DFT results

Compound & Space group & Theory & Refractive index at 50° from [001] at a wavelength of 589 nm & Refractive index n at 45° from [100] (λ = 589 nm) & RI at 589 nm (vibration direction 44° from b) \\
\hline
C17H11BCl2F2N2O2 & P-1 & r2SCAN+rVV10 shifted to the HSE06 gap & 1.64 & 2.24 & 3.60 \\